DFT results

GaAl4P5 (Cm, monoclinic), +2% (001) biaxial strain, out-of-plane dimension fixed
functional: DFT-PBEsol
mean distance to the nearest neighbour: 2.389 Å
shortest distance from Al to its first shell of neighbours: 2.389 Å
longest distance from Al to its first shell of neighbours: 2.407 Å

Ag5Cu2Al5 (P3m1, trigonal), +1.5% [1-100]/[11-20] shear strain
functional: rev-vdW-DF2
mean distance to the nearest neighbour: 2.730 Å
shortest distance from Cu to its first shell of neighbours: 2.536 Å
longest distance from Cu to its first shell of neighbours: 2.879 Å

Ag2Cu2TeO6 (C2/m, monoclinic), lattice fixed to that of Na2Cu2TeO6
functional: DFT-PBEsol
mean distance to the nearest neighbour: 2.021 Å
mean distance from the Ag site to its 6 nearest neighbours: 2.403 Å

MnFeCoSn (F-43m, cubic), lattice fixed to that of MnFeCoGa
functional: DFT-PBEsol
mean distance to the nearest neighbour: 2.445 Å
mean distance from the Sn site to its 8 nearest neighbours: 2.445 Å

In2GeSiO7 (Cm, monoclinic), +1.5% [100]/[010] shear strain
functional: DFT-PBEsol
mean distance to the nearest neighbour: 1.764 Å
shortest distance from O to its first shell of neighbours: 1.613 Å
longest distance from O to its first shell of neighbours: 1.761 Å

NbZr2CN2 (Immm, orthorhombic), lattice fixed to that of HfZr2CN2
functional: DFT-PBE
mean distance to the nearest neighbour: 2.296 Å
mean distance from the Nb site to its 6 nearest neighbours: 2.303 Å

Ru2RhNi (P2/m), on the lattice of Ru2CoNi
functional: DFT-PBEsol
mean distance to the nearest neighbour: 2.461 Å
mean distance from the Rh site to its 14 nearest neighbours: 2.692 Å

MgHg2CoO4 (Cm), on the lattice of MgCd2CoO4
functional: DFT-PBEsol
mean distance to the nearest neighbour: 2.012 Å
mean distance from the Hg site to its 4 nearest neighbours: 2.249 Å

CuCo7O8 (R-3m), on the lattice of LiCo7O8
functional: DFT-PBE
mean distance to the nearest neighbour: 2.037 Å
mean distance from the Cu site to its 6 nearest neighbours: 2.239 Å

HfZr3CN3 (Amm2), -3.6% uniaxial strain along [001], other dimensions held
functional: DFT-PBEsol
mean distance to the nearest neighbour: 2.195 Å
shortest distance from N to its first shell of neighbours: 2.179 Å
longest distance from N to its first shell of neighbours: 2.313 Å

SnPb2S3 (Immm, orthorhombic), +4.5% (001) biaxial strain, out-of-plane dimension fixed
functional: DFT-PBEsol
mean distance to the nearest neighbour: 2.972 Å
shortest distance from Pb to its first shell of neighbours: 2.993 Å
longest distance from Pb to its first shell of neighbours: 3.057 Å

LaYO3 (P-3m1, trigonal), +2.25% [11-20]/[1-100] shear strain
functional: DFT-PBE
mean distance to the nearest neighbour: 2.360 Å
shortest distance from La to its first shell of neighbours: 2.319 Å
longest distance from La to its first shell of neighbours: 2.735 Å

A15 V3Sn, +1.5% (001) biaxial strain, out-of-plane dimension fixed
functional: DFT-PBE
mean distance to the nearest neighbour: 2.553 Å
shortest distance from V to its first shell of neighbours: 2.468 Å
longest distance from V to its first shell of neighbours: 3.088 Å

RuNbO4 (Cmmm, orthorhombic), +2.25% [100]/[001] shear strain
functional: DFT-PBE
mean distance to the nearest neighbour: 2.012 Å
shortest distance from Nb to its first shell of neighbours: 2.006 Å
longest distance from Nb to its first shell of neighbours: 2.017 Å

NiCu7 (Fm-3m, cubic), +2% (001) biaxial strain, out-of-plane dimension fixed
functional: DFT-PBEsol
mean distance to the nearest neighbour: 2.536 Å
shortest distance from Cu to its first shell of neighbours: 2.536 Å
longest distance from Cu to its first shell of neighbours: 2.561 Å

TiNbAlC (P-3m1), +2.4% uniaxial strain along [1-100], other dimensions held
functional: DFT (LDA)
mean distance to the nearest neighbour: 2.307 Å
shortest distance from Nb to its first shell of neighbours: 2.154 Å
longest distance from Nb to its first shell of neighbours: 2.172 Å

HgMnS2 (P3m1), on the lattice of CdMnS2
functional: DFT-PBE
mean distance to the nearest neighbour: 2.469 Å
mean distance from the Hg site to its 4 nearest neighbours: 2.564 Å

GeGa2Te4 (I-4m2, tetragonal), lattice fixed to that of GeSb2Te4
functional: DFT-PBEsol
mean distance to the nearest neighbour: 2.868 Å
mean distance from the Ga site to its 6 nearest neighbours: 2.956 Å

CuSn5O6 (P4mm, tetragonal), +2.4% (001) biaxial strain, out-of-plane dimension fixed
functional: rev-vdW-DF2
mean distance to the nearest neighbour: 2.198 Å
shortest distance from O to its first shell of neighbours: 1.990 Å
longest distance from O to its first shell of neighbours: 2.288 Å

In3GaSe4 (P3m1, trigonal), [1-100] axis strained by +2%, remaining dimensions unchanged
functional: PBE+D3(BJ)
mean distance to the nearest neighbour: 2.624 Å
shortest distance from Ga to its first shell of neighbours: 2.547 Å
longest distance from Ga to its first shell of neighbours: 2.632 Å

cadmoselite (CdSe), [11-20] axis strained by +3%, remaining dimensions unchanged
functional: DFT (LDA)
mean distance to the nearest neighbour: 2.630 Å
shortest distance from Se to its first shell of neighbours: 2.630 Å
longest distance from Se to its first shell of neighbours: 2.639 Å

NbZrN2 (P4/mmm, tetragonal), lattice fixed to that of HfZrN2
functional: DFT-PBEsol
mean distance to the nearest neighbour: 2.263 Å
mean distance from the Nb site to its 6 nearest neighbours: 2.264 Å

Pd3As (I-4, tetragonal), +2% (001) biaxial strain, out-of-plane dimension fixed
functional: DFT (r2SCAN)
mean distance to the nearest neighbour: 2.521 Å
shortest distance from As to its first shell of neighbours: 2.500 Å
longest distance from As to its first shell of neighbours: 2.763 Å

Ni5In4Sn (Cm), on the lattice of Cu5In4Sn
functional: DFT (r2SCAN)
mean distance to the nearest neighbour: 2.611 Å
mean distance from the Ni site to its first shell of neighbours: 2.756 Å